First-principles data

Crystal & Symmetry & Functional & Remark & Net moment [μB per atom] \\
\hline
CoSnO4 & Pbcn & r²SCAN+U+rVV10 & - & 0.0 \\
Li2BiIO5 & P212121 & r²SCAN & - & 0.0 \\
NbWMn4GaGe & R3m & r²SCAN+rVV10 & - & 1.3 \\
MgCoC & P3, no. 143 & r²SCAN & the magnetic order is undecided & 0.5 \\
SrScO & P2/m, no. 10 & r²SCAN & - & 0.0 \\
CuSr2SbO6 & I4/m, no. 87 & r²SCAN+U & - & 0.0 \\
Mo$_2$CrAl$_3$Ge$_3$ & Fdd2, no. 43 & r²SCAN & - & 0.3 \\
Zr$_2$(CN$_2$)N$_2$ & Immm, no. 71 & r²SCAN & - & 0.0 \\
HfSnN2 & R-3m & r²SCAN & - & 0.0 \\
NiMn$_2$O$_6$ & P4$_2$/mnm, no. 136 & r²SCAN+U & - & 0.0 \\
Mn$_3$Si & I4/mmm, no. 139 & r²SCAN & - & 0.3 \\
Na$_3$TaS$_4$ & P$\bar{4}$2$_1$c, no. 114 & r²SCANh & - & 0.0 \\
Ti3OsIr & I4mm & PBEsol & - & 0.0 \\
LaSc$_2$Ge$_3$ & C2/m, no. 12 & r²SCAN & - & 0.0 \\
Cu2PtRuO5 & Cmmm & r²SCAN & the magnetic order is undecided & 0.0 \\
BaNi$_2$Al & P2$_1$/m, no. 11 & r²SCAN & - & 0.0 \\
Co2NaF6 & P312, no. 149 & r²SCAN+U & - & 0.0 \\
Fe$_3$Co$_3$Pt$_2$ & R$\bar{3}$m, no. 166 & r²SCAN & - & 1.9 \\
Pt$_2$ZnAl & I4/mmm, no. 139 & r²SCAN & - & 0.0 \\
NaMnO2 & I-42d & r²SCAN+U & - & 0.0 \\
RbN & Immm, no. 71 & r²SCAN+rVV10 & - & 0.0 \\
SrAgNbO$_4$ & Cmcm, no. 63 & r²SCAN & - & 0.0 \\
Cu$_2$Ti$_2$O$_5$ & C2/c, no. 15 & r²SCAN & - & 0.0 \\
SrAu$_5$Al$_2$As & Pmn2$_1$, no. 31 & r²SCAN & - & 0.0 \\
ZnGa$_2$S$_4$ & I$\bar{4}$2d, no. 122 & r²SCAN & - & 0.0 \\
TaFe$_2$Rh & P4/mmm, no. 123 & r²SCAN & the magnetic order is undecided & 1.3 \\
Th$_2$TcAuSnTe & R3m, no. 160 & r²SCAN & - & 0.0 \\
Ag$_2$Ta$_2$Se$_5$ & P2$_1$/m, no. 11 & r²SCAN+rVV10 & - & 0.0 \\
Sr$_2$ReO$_4$ & I4/mmm, no. 139 & HSE06 & - & 0.0 \\
Gd$_2$SnO$_5$ & Cm, no. 8 & r²SCAN+rVV10 & the magnetic order is undecided & 0.0 \\
BaV13O18 & R-3 & HSE06 & - & 0.0 \\
TaN2 & C2/m & r²SCAN+rVV10 & - & 0.0 \\